Calculated properties

crystal	symmetry	system	method	mean Fermi velocity [×10⁵ m/s]
alpha-ThSi2-type SrSi2	-	r2SCAN structure	r2SCAN	6.61
Sn2Li7	Cmmm, No. 65	r2SCAN structure, axes c < a < b	r2SCAN	6.17
theta-Al2Cu	-	r2SCAN structure	LAK	12.0
CuYSi	P6_3/mmc, No. 194	r2SCAN structure	HSE06	5.26